DFT results

adsorbate-free CoSi2(111) slab with a Si–Co–Si surface trilayer, etch step CF4(g) → CF3 (on 1 Co) + F (on 1 Si) (CF4 breaking its C-F bond), 1.10 nm² surface cell
functional: r²SCAN+rVV10
remark: not checked against measurements
adsorption energy before reaction (negative if bound): -0.16 eV
reaction energy (from the separated reactants to the product): -1.23 eV
energy of the same dissociation (from the separated reactants to its lowest product found, which may be bonded otherwise than in the equation): -1.61 eV